CaZn2P (Cm) (on the lattice of CaAu2P) was studied in r2SCAN meta-GGA, where its density of states within about 0.2 eV of the Fermi level equals 0.362 states/eV per atom, its mean Fermi velocity equals 5.509 10⁵ m/s, its Drude plasma energy (mean over directions) equals 3.896 eV and its resistivity times mean free path, ρλ (mean over directions) equals 19.95 10⁻¹⁶ Ω m².
Sn5ZrN8 (#166) was studied in PET-MAD-S 1.6+D3(BJ) (machine-learned potential), where its elastic constant C44 equals 90.47 GPa, its Poisson's ratio (Hill average) equals 0.274, its longitudinal speed of sound in a polycrystal equals 6.715 km/s, its transverse speed of sound in a polycrystal equals 3.746 km/s and its elastic Debye temperature equals 526.3 K.
Al3NiW2 (#166) was studied in MS1, where its density of states within about 0.4 eV of the Fermi level equals 0.361 states/eV per atom.
Within MACE-MPA-0 (machine-learned potential), Ga5B3N6As2 (#156) is found to have a formation energy of -0.15 eV/atom.
Within r2SCAN+rVV10, SnNiPd2 (#225) is found to have a volume of 14.8 Å³/atom.
Within HSE06 hybrid DFT, AlGaNP (#156) (uniaxial strain ∥ [11-20]: -2.25%, transverse dimensions constant) is found to have an energy relative to the unstrained cell of 4.875 meV/atom and a uniaxial stress, positive in tension of -4.601 GPa.
Within DFT (PBEsol), Ag2CO3 (silver(I) carbonate) (#11) (at 5 GPa) is found to have a computed smallest direct gap of 1.196 eV.
TaSc2Mg (#65) was studied in PET-MAD-S 1.6 (machine-learned potential), where its shear modulus (Hill average) equals 38.20 GPa, its Young's modulus (Hill average) equals 93.88 GPa, its Poisson's ratio (Hill average) equals 0.229, its longitudinal speed of sound in a polycrystal equals 4.414 km/s, its transverse speed of sound in a polycrystal equals 2.618 km/s and its elastic Debye temperature equals 308.1 K.